When Ir4RhCu2 [Immm] is calculated with DFT (LDA), the DOS within ~0.4 eV of E<sub>F</sub> is 1.035 states/eV per atom.

When Zn at the Cu position (ZnCu) in rhombohedral Sn<sub>2</sub>Co<sub>2</sub>CuAg<sub>3</sub> [R-3m, no. 166] (1 in 4) is calculated with DFT-r2SCAN (remark: doubtful), the spin polarization near the Fermi level is -36.44 %, the net spin magnetization integrated over the cell is 9.415 μB and the largest local spin magnetic moment μ<sub>spin</sub> is 1.327 μB.

When Ti substituting for Mo in scheelite-type BaMoO4 [I41/a] (1 in 4) is calculated with HISS (remark: doubtful), the calculated max. energy gap near E<sub>F</sub> is 3.324 eV. As measured, undoped BaMoO4 (scheelite, I41/a) has an optical gap of 4.5 eV (powder, ball-milled 5 h at 500 rpm, crystallite size 24 nm, UV-Vis absorption).

When the (10-10) surface of trigonal InAg<sub>2</sub>ScO<sub>4</sub> [P-3m1, no. 164] (5.6 Å film) is calculated with DFT-PBEsol, the CBM depth below vacuum is 4.53 eV.

When a two-dimensional crystal of orthorhombic silicon monosulfide (SiS) [Cmc2<sub>1</sub>, no. 36] (2 layers) is calculated with HISS, the calculated smallest direct gap is 1.215 eV.

We ran SevenNet-l3i5 (machine-learned potential) on N at the O position (NO) (site 1 of 7) in monoclinic Ti<sub>2</sub>Al<sub>2</sub>GeO<sub>9</sub> [C2/m, no. 12] (1 in 18) and found that its substitution energy E<sub>sub</sub> is 4.45 eV.

When the neutral P vacancy (VP) in monoclinic ZnCuP<sub>2</sub>O<sub>7</sub> [C2, no. 5] (33-atom cell) is calculated with DFT-r2SCAN, the net spin magnetization integrated over the cell is 6 μB and the largest local spin magnetic moment μ<sub>spin</sub> is 1.406 μB.

We ran DFT-HSE06 on the (100) surface of tetragonal NiCo<sub>2</sub>Fe<sub>2</sub> [I4mm, no. 107] (3.7 Å film) and found that its calculated bandgap energy is 0.00 eV.

We ran DFT-HSE06 on a neutral Sc vacancy (11-fold site) in Sc6Sn2Ge [P31m] (27-atom cell, from the pure elements) (remark: doubtful: it includes the strain energy of another functional's geometry) and found that its formation enthalpy is 2.34 eV.

When the (110) surface of orthorhombic Sr<sub>2</sub>OTe [Cmcm, no. 63] (12.2 Å film) is calculated with HISS+SOC, the VBM depth below vacuum is 4.86 eV.

We ran DFT-r2SCAN on the (11-20) surface of rhombohedral Ru<sub>5</sub>Mo<sub>2</sub> [R-3m, no. 166] (6.7 Å film) and found that its DOS within ~0.2 eV of E<sub>F</sub> is 1.128 states/eV per atom.

We ran r²SCAN+SOC on the (100) surface of tetragonal Cs<sub>2</sub>GeCl<sub>5</sub>Br [I4mm, no. 107] (7.3 Å film) (remark: doubtful: it includes the strain energy of another functional's geometry) and found that its γ<sub>surf</sub> is 0.12 J m⁻².

We ran DFT-r2SCAN on a two-dimensional crystal of SnGeSe<sub>4</sub> and found that its calculated max. energy gap near E<sub>F</sub> is 0.641 eV and its calculated energy gap between occupied and unoccupied states is 0.641 eV.

We ran DFT-r2SCAN on triclinic CdZnPt<sub>2</sub>Hf<sub>2</sub> [P-1, no. 2] and found that its DOS within ~0.4 eV of E<sub>F</sub> is 0.372 states/eV per atom and its HfPtZn–HfPtCd mixing energy (Cmcm endmembers as reference) is 8.429 meV atom⁻¹.

When CaScAuTe3 [P21/m] is calculated with DFT-PBEsol, the formation energy per atom is -1.07 eV per atom.

When S at the N position (SN) (next to 4 Al) in monoclinic Al<sub>3</sub>Ga<sub>4</sub>N<sub>3</sub>P<sub>4</sub> [Cm, no. 8] (1 in 9) is calculated with DFT-r2SCAN, the lattice parameter along the a axis is 6.221 angstrom, the b is 3.591 angstrom, the unit-cell edge length c is 20.64 angstrom, the average distance from the dopant site to its 4 nearest neighbors is 2.453 angstrom and the relative variation of the volume per atom is 2.937 %.